At the DFT-PBEsol level, the (100) monoclinic Ta6Nb5 surface (C2/m) (5.9 Å slab) shows a density of states within about 0.2 eV of the Fermi level of 1.320 states/eV per atom. At the DFT (LDA) level, hexagonal ditungsten trinitride shows a density of states within about 0.2 eV of the Fermi level of 0.424 states/eV per atom. At the r2SCAN+rVV10 level, the (010) orthorhombic Sc7Co2S2 surface (Imm2) (20.3 Å slab) shows a density of states within about 0.2 eV of the Fermi level of 0.792 states/eV per atom. According to OFR2, cubic GdP (gadolinium monophosphide) (Fm-3m) has a density of states within about 0.2 eV of the Fermi level of 0.089 states/eV per atom, a spin polarisation near the Fermi level of 45.29 % and a largest spin moment on one atom of 6.666 μB. At the DFT-r2SCAN level, the (10-10) rhombohedral Sc3IrO surface (R-3c) (5.3 Å slab) shows a density of states within about 0.2 eV of the Fermi level of 0.716 states/eV per atom. According to r2SCAN+D3(BJ)-ATM, the (100) CrB-type scandium monosilicide surface (Cmcm) (9.9 Å slab) has a density of states within about 0.2 eV of the Fermi level of 0.733 states/eV per atom. According to DFT-PBEsol, the (001) γ-MoNi3 surface (4.4 Å slab) has a density of states within about 0.2 eV of the Fermi level of 0.773 states/eV per atom. At the EV93 level, monoclinic SrSb2 (P21/m) shows a density of states within about 0.2 eV of the Fermi level of 0.077 states/eV per atom. At the DFT-HSE06 level, the (11-20) hexagonal Nb4GaC2P surface (P-6m2) (8.0 Å slab) shows a density of states within about 0.2 eV of the Fermi level of 0.466 states/eV per atom. At the DFT-r2SCAN level, the (11-20) hexagonal Ta4ZnGaC2 surface (P-6m2) (4.6 Å slab) (remark: doubtful) shows a density of states within about 0.2 eV of the Fermi level of 0.491 states/eV per atom. At the mBEEF level, the (100) monoclinic TlFeS2 surface (C2/m) (15.1 Å slab) (remark: not the ground state; doubtful) shows a density of states within about 0.2 eV of the Fermi level of 0.834 states/eV per atom. According to DFT-r2SCAN, the (100) surface of ZrAgAl (I4mm) (10.6 Å film) has a density of states within about 0.2 eV of the Fermi level of 0.703 states/eV per atom. According to rev-vdW-DF2, the (001) tetragonal WSi surface (P4/nmm) (11.2 Å slab) has a density of states within about 0.2 eV of the Fermi level of 0.836 states/eV per atom. At the DFT-PBEsol level, the (001) monoclinic VRh surface (P2/m) (19.5 Å slab) shows a density of states within about 0.2 eV of the Fermi level of 0.915 states/eV per atom. According to r2SCAN+D3(BJ)-ATM, the (010) orthorhombic RhPd5 surface (Cmmm) (5.8 Å slab) has a density of states within about 0.2 eV of the Fermi level of 2.068 states/eV per atom. According to SOGGA, the (100) surface of TaW3 (Immm) (9.5 Å film) has a density of states within about 0.2 eV of the Fermi level of 0.781 states/eV per atom. According to DFT-r2SCAN, tetragonal LaZnSi (I41md) has a density of states within about 0.2 eV of the Fermi level of 0.659 states/eV per atom. At the AM05 level, the (10-10) hexagonal CaY2Cu6 surface (P6/mmm) (12.5 Å slab) (remark: doubtful) shows a density of states within about 0.2 eV of the Fermi level of 0.633 states/eV per atom. At the HISS level, the (001) orthorhombic ZrPdIn2 surface (Cmcm) (3.5 Å slab) shows a density of states within about 0.2 eV of the Fermi level of 1.045 states/eV per atom. At the DFT-r2SCAN level, HoAu2In (Fm-3m) (remark: doubtful: the cell isn't fully relaxed) shows a density of states within about 0.2 eV of the Fermi level of 0.979 states/eV per atom, a mean Fermi velocity of 4.016 10⁵ m/s, a spin polarisation near the Fermi level of -58.02 % and a largest spin moment on one atom of 3.901 μB. According to r2SCAN+SOC, the (010) monoclinic Ti2W surface (P21/m) (4.5 Å slab) has a density of states within about 0.2 eV of the Fermi level of 1.456 states/eV per atom. At the DFT-HSE06 level, ThCr2Si2-type GdIr2Si2 (remark: not the ground state) shows a density of states within about 0.2 eV of the Fermi level of 0.248 states/eV per atom, a spin polarisation near the Fermi level of 11.61 % and a largest spin moment on one atom of 7.102 μB. At the DFT-PBEsol level, cubic ordered NbW0.5Mo0.5 (F-43m) shows a density of states within about 0.2 eV of the Fermi level of 0.617 states/eV per atom and a mean Fermi velocity of 7.770 10⁵ m/s. According to MVS, CoPt2Ni (P4/mmm) has a density of states within about 0.2 eV of the Fermi level of 1.012 states/eV per atom, a mean Fermi velocity of 3.708 10⁵ m/s, a spin polarisation near the Fermi level of -70.29 % and a largest spin moment on one atom of 2.203 μB. At the TM level, the (010) surface of Hf4TiC2N3 (Immm) (9.0 Å film) shows a density of states within about 0.2 eV of the Fermi level of 0.236 states/eV per atom. At the r2SCAN+SOC level, the (100) surface of Nb8Au (I4/mmm) (14.5 Å film) shows a density of states within about 0.2 eV of the Fermi level of 1.063 states/eV per atom. According to DFT (LDA), tetragonal ScZr4Cu (P4/mmm) has a density of states within about 0.2 eV of the Fermi level of 1.226 states/eV per atom. At the DFT-r2SCAN level, a (001) film of Ni8Ga2Sb (about 11 Å thick (on the ordered crystal's own axes), with Pt for the outermost Ni) shows a density of states within about 0.2 eV of the Fermi level of 0.815 states/eV per atom. At the DFT-PBEsol level, the (110) tetragonal SrCa2Au3 surface (P4/mmm) (7.7 Å slab) (remark: doubtful) shows a density of states within about 0.2 eV of the Fermi level of 0.717 states/eV per atom. According to vdW-DF3-opt2, the (110) surface of SrCa2Au (P4mm) (10.6 Å film) has a density of states within about 0.2 eV of the Fermi level of 0.931 states/eV per atom. At the HSEsol level, the (110) tetragonal Mg5Hf3 surface (P4/mmm) (4.4 Å slab) shows a density of states within about 0.2 eV of the Fermi level of 0.621 states/eV per atom. According to DFT-HSE06, the (100) tetragonal RhCo surface (I41/amd) (7.2 Å slab) has a density of states within about 0.2 eV of the Fermi level of 0.381 states/eV per atom, a spin polarisation near the Fermi level of -34.99 % and a largest spin moment on one atom of 2.263 μB.